First-principles data

crystal & case & method & remark & molecular E_ads, negative for exothermic adsorption [eV] \\
\hline
bare Mo(110) & MoO2Cl2 adsorbed on a full inhibitor layer of bis(dimethylamino)dimethylsilane (bound by SiMe2(NMe2)2 → SiC6H17N2* + ½ H2; 2.0 per nm²), 1.54 nm² cell & r2SCAN+rVV10 & not checked against measurements; the adsorbed precursor is ionized, so this holds only at about one per cell & -1.45 \\
(101) surface of α-cristobalite SiO₂ at a coverage of 4.9 OCH₃ nm⁻² & (dimethylamino)trimethylsilane adsorbed, 1.63 nm² supercell & HSE06-D3(BJ)//r2SCAN+rVV10 & not checked against measurements; a lower, reacted state exists & -0.49 \\
clean TiN(100) & bis(ethylbenzene)molybdenum adsorbed on a full inhibitor layer of acetylacetone (enol) (bound by Hacac → C5H7O2* + ½ H2; 3.4 per nm²), less one molecule per cell,, 1.78 nm² supercell & rev-vdW-DF2//r2SCAN+rVV10 & not checked against measurements; its electronic state is in doubt & -0.62 \\
clean (0001) surface of ruthenium & bis(ethylcyclopentadienyl)ruthenium adsorbed on a full inhibitor layer of trimethoxy(propyl)silane (bound by Si(nPr)(OMe)3 → SiC6H15O3* + ½ H2; 1.9 per nm²), less one molecule per cell,, 1.57 nm² supercell & r2SCAN+rVV10 & not checked against measurements & -1.17 \\
OH-terminated amorphous Al₂O₃ (7.2 OH nm⁻²) & dicarbonyl(methylcyclopentadienyl)(nitrosyl)molybdenum adsorbed, 1.11 nm² supercell & rev-vdW-DF2//r2SCAN+rVV10 & not checked against measurements; one patch of a glass that a learned potential made; the slab has a lower form & -0.94 \\
NH₂/NH-terminated amorphous Si₃N₄ (4.3 NH₂/nm², 4.3 NH/nm²) & tricarbonyl(2,3-dimethylbutadiene)ruthenium adsorbed on a full inhibitor layer of acetylacetone (enol) (bound by Hacac + NH2* → C5H7O2* + NH3; 3.4 per nm²), less one molecule per cell,, 1.16 nm² supercell & ωB97M-V//r2SCAN+rVV10 & not checked against measurements; one patch of a glass that a learned potential made; the slab has a lower form & -0.86 \\
clean (110) surface of tungsten & bis(ethylbenzene)molybdenum adsorbed on a full inhibitor layer of butylphosphonic acid (bound by BuPO3H2 → PC4H10O3* + ½ H2; 5.4 per nm²), less one molecule per cell,, 1.48 nm² supercell & rev-vdW-DF2//r2SCAN+rVV10 & not checked against measurements; the reference layer relaxed to a lower form & -0.52 \\
amorphous HfO2 with 6.7 OH per nm² & HfI4 adsorbed, 1.19 nm² cell & HSE06-D3(BJ)//r2SCAN+rVV10 & not checked against measurements; one patch of a glass that a learned potential made & -3.43 \\